DFT results

Y2NBi (P4/nmm), (100) slab, film thickness 6.8 Å; MACE-MPA-0 (machine-learned potential); specific surface energy 0.97 J m-2